Calculated properties

Task: estimate the SOGGA result for SiGeS₂Se₂ in Imma (remark: doubtful: it includes the strain energy of another functional's geometry).
Answer: formation energy per atom -0.39 eV/atom

Q: What does HSE06 give for Ga₂Y₂BN₅ in Imm2?
A: The formation energy per atom is -0.55 eV/atom.